First-principles data

[DFT-HSE06] GaScK₂F₆ (Fm3̄m, #225): calculated E_gap = 5.09 eV
[r2SCAN+rVV10] Sr2Y2Bi2P (I4/mmm): bare Drude plasma energy = 2.37 eV, minimum unscreened plasma energy over polarizations = 1.01 eV, lowest plasmon energy = 12.62 eV, solar energy absorption of an opaque layer = 64 %, daylight transmittance of a 10 nm film = 41 %, spectral width of the indefinite-permittivity range = 0.00 eV
[DFT-r2SCAN] Al₄HfSc (F4̄3m, #216): incompressibility = 112 GPa
[DFT-r2SCAN] Y3Ir7Si4 (C2/m): calculated electronic band gap Eg with SOC included = 0.00 eV
[DFT-r2SCAN] Nb₂Ti (I4/mmm, #139): real part of the relative permittivity at 633 nm = -6.6, imaginary part of the dielectric function at 633 nm = 17
[r2SCAN+rVV10 shifted to the HSE06 gap] SrSiAs2 (I-42d): refractive index n (λ → ∞) = 3.08, electronic contribution to the dielectric constant = 9.46, refractive index n (λ = 589 nm) = 3.57, long-wavelength refractive-index anisotropy = 0.298, birefringence (λ = 589 nm) = 0.286, direct absorption edge (α = 1 μm⁻¹) = 2.16 eV
[r2SCAN+rVV10] SmTl₃Sb₂Se₆ (C2/m, #12): Sb 5p orbital occupancy per atom = 2.4, Se 4p orbital occupancy per atom = 4.5, DOS-weighted average of E − E_VBM over occupied Se 4p states = -2.41 eV
[r2SCAN+U] Ca₂FeB₂O₆ (P1̄, #2): magnetization M = 0.00 μB per atom